r2SCAN-L gives tetragonal ordered Ti5Ta0.5Nb0.5Sb2 (I-42m, tetragonal) a DOS within ~0.4 eV of E_F of 1.370 states/eV per atom.